Simulation summary

Crystal, Space group, System, Method, Average DOS within approximately ±0.2 eV of the Fermi level [states/eV per atom], Spin polarisation near the Fermi level [%], Highest spin moment of any atom [μB], Strain energy E_s [meV/atom], Mean in-plane stress (negative in compression) [GPa]
MoRuIrO₆, P3m1, (0001) in-plane biaxial strain of +1%, mBEEF, 0.241, 8.10, 1.791, 2.911, 5.287